Compound	Symmetry	Functional	Remark	Result
SrTi2Sb2O	P4/mmm, no. 123	r²SCAN	-	energy liberated by reaction with solid Al 0.72 eV per Al atom; first-step aluminum uptake by weight of starting material 4.7 %
In0.1875Al0.125Ga0.6875As0.1875P0.8125/Al0.4375Ga0.5625As0.8125P0.1875 on GaAs(001)	-	HSE06 with spin–orbit coupling	-	CBO (second layer − the first layer) 0.0464 eV; VBO (first layer − the second layer) -0.0503 eV; theoretical bandgap of the first layer 1.91 eV; theoretical bandgap of the second layer 1.91 eV
bilayer with molybdenum ditelluride on top of indium monoselenide	-	r2SCAN+rVV10 with HSE06 band edges	-	CBO (top layer − the bottom layer) 0.290 eV
orthorhombic disilicon dinitride oxide (010) covered by fcc gold (111)	-	r2SCAN+rVV10	this method failed a lab check: work of separation	work of separation 1.23 J/m2
tetragonal titanium trialuminide (112) on a pyrochlore lanthanum zirconate (110) substrate	-	r2SCAN+rVV10 with HSE06 band edges	this method failed a lab check: a barrier's change between two metals on one substrate	electron barrier height 1.70 eV; hole barrier height 3.85 eV
Ti2NbAl5	I4/mmm	r²SCAN	-	theoretical VBM–CBM gap 0.0 eV
orthorhombic lanthanum gallate (100) covered by hexagonal Zr5Ge3 (10-10)	-	r2SCAN+rVV10	-	shortest film–substrate distance 2.11 Å; interface dipole Δ 0.0428 eV
pyrochlore lanthanum stannate (100) covered by orthorhombic barium iodide (100)	-	r2SCAN+rVV10	-	work of separation 0.964 J/m2; shortest film–substrate distance 2.39 Å; interface dipole Δ -0.602 eV
F-43m BP(100) on P42/mnm MgF2(100), fit 2	-	r2SCAN+rVV10	-	shortest film–substrate distance 2.82 Å
C2/m SrBi2O4(100) on P63mc BeO(11-20)	-	r2SCAN+rVV10 with HSE06 band edges	-	VBO (film − the substrate) 1.95 eV; CBO (film − the substrate) -4.11 eV
bilayer with copper tungsten sulfide on top of hafnium nitride iodide	-	HSE06 with r2SCAN's spin-orbit shift	-	theoretical bandgap of the bottom layer 1.37 eV; theoretical bandgap of the top layer 2.48 eV
P-6m2 TaN(10-10) on P-6m2 WC(10-10)	-	r2SCAN+rVV10	-	shortest film–substrate distance 2.25 Å; work function difference (film minus the substrate) 0.0649 eV
Fm-3m Al(111) on P-31m PbSb2O6(10-11)	-	r2SCAN+rVV10	-	shortest film–substrate distance 1.81 Å; interface dipole Δ -0.440 eV
tetragonal strontium orthotitanate (001) covered by cubic ruthenium aluminide (110)	-	r2SCAN+rVV10	-	shortest film–substrate distance 1.86 Å; interface dipole Δ 3.09 eV
chalcopyrite CuBS2 (103) covered by trigonal SrMg2Bi2 (0001), lattice match 4	-	r2SCAN+rVV10	-	work of separation 0.841 J/m2; shortest film–substrate distance 2.38 Å; interface dipole Δ -0.556 eV
MgS0.3125Te0.6875/Zn0.6875Mg0.3125Te on MgS0.3125Te0.6875(001)	-	HSE06 with spin–orbit coupling	-	CBO (second layer − the first layer) -0.0249 eV; VBO (first layer − the second layer) -0.521 eV; theoretical bandgap of the first layer 2.74 eV; theoretical bandgap of the second layer 2.20 eV
Cmcm YGe3(001) on R-3m RbHoSe2(0001)	-	r2SCAN+rVV10	this method failed a lab check: work of separation	work of separation 0.301 J/m2
cubic silicon (100) covered by fluorite thorium dioxide (110), lattice match 4	-	r2SCAN+rVV10	-	shortest film–substrate distance 1.73 Å; interface dipole Δ -3.33 eV
R-3 ZnGeO3(0001) on Fm-3m SnTe(111)	-	r2SCAN+rVV10	-	work of separation 0.414 J/m2; shortest film–substrate distance 2.46 Å; interface dipole Δ 0.340 eV
P-3m1 ZrS2(0001) on I-42m Cu2CdSiTe4(001)	-	r2SCAN+rVV10 with HSE06 band edges	-	VBO (film − the substrate) -1.03 eV; CBO (film − the substrate) -0.503 eV
cubic titanium nitride (100) on a hexagonal lead iodide (0001) [4H polytype] substrate	-	r2SCAN+rVV10 with HSE06 band edges	this method failed a lab check: a barrier's change between two metals on one substrate	electron barrier height -0.597 eV; hole barrier height 2.80 eV
cubic barium stannate (100) covered by skutterudite iridium triarsenide (100)	-	r2SCAN+rVV10	-	work of separation 1.01 J/m2; shortest film–substrate distance 1.83 Å; interface dipole Δ 1.05 eV
CaNi on amorphous Al2O3	-	r²SCAN	a learned potential made the glass; this method failed a lab check: effective work function on HfO₂	effective work function 3.31 eV
Cmcm Y3Ge4(001) on P31c Si3N4(10-10)	-	r2SCAN+rVV10	-	shortest film–substrate distance 2.15 Å; interface dipole Δ -0.925 eV
hexagonal gallium nitride (11-20) covered by orthorhombic AlGaN2 (100) [wurtzite (11-20)], lattice match 2	-	r2SCAN+rVV10	-	work of separation 4.71 J/m2; shortest film–substrate distance 1.89 Å; interface dipole Δ -0.332 eV
lead (111) on top of hafnium oxide (100) (polar orthorhombic hafnia type)	-	r2SCAN+rVV10	-	metal–substrate distance 2.72 Å
β-In0.5Al0.5GaO3/β-AlGa0.5In0.5O3 heterostructure, strained to β-Al0.25In0.5Ga1.25O3 (010)	-	a dielectric-dependent hybrid with spin–orbit coupling	-	CBO (second layer − the first layer) 0.165 eV; theoretical bandgap of the first layer 4.66 eV; theoretical bandgap of the second layer 5.04 eV
trigonal AgScSe2 (10-10) covered by orthorhombic tin monosulfide (100)	-	r2SCAN+rVV10	-	work of separation 0.379 J/m2; shortest film–substrate distance 2.84 Å; interface dipole Δ -0.756 eV
hexagonal molybdenum disulfide (0001) covered by monoclinic tantalum diarsenide (100)	-	r2SCAN+rVV10	this method failed a lab check: work of separation	work of separation 0.349 J/m2
Fd-3m TiW(110) [bcc (110)] on P-4m2 CdZnTe2(100) [zincblende (110)], fit 4	-	r2SCAN+rVV10 with HSE06 band edges	this method failed a lab check: a barrier's change between two metals on one substrate	electron barrier height 0.164 eV; hole barrier height 1.37 eV
α-W (111) covered by hexagonal lanthanum (0001)	-	r2SCAN+rVV10	-	work of separation 3.30 J/m2; shortest film–substrate distance 2.72 Å; work function difference (film minus the substrate) -0.939 eV
R-3m Ba3V2O8(01-12) on Fm-3m Rb2O(110), fit 2	-	r2SCAN+rVV10	-	work of separation 0.920 J/m2; shortest film–substrate distance 2.30 Å; interface dipole Δ 0.349 eV